DFT results

crystal, space group, case, theory, smallest eigenvalue of the on-site force-constant matrix of La [eV/Å²], on-site IFC of La (intermediate axis) [eV/Å²], on-site force constant of La along the stiffest direction [eV/Å²]
3C-SiC, F-43m, "lanthanum at the silicon position, neutral charge state with 1 unpaired electron", r²SCAN, 15.4, 15.4, 20.4